r²SCAN gives the (10-11) surface of Ta5Nb2Co6 (R-3m) (12.6 Å film) a computed E_gap of 0.0 eV.